Simulation summary

| Formula | Symmetry | System | Method | Calculated Eg^dir [eV] |
|---|---|---|---|---|
| sodium lithium sulfate | I-4 | on the lattice of NaLiSeO4 | SCAN0 | 8.344 |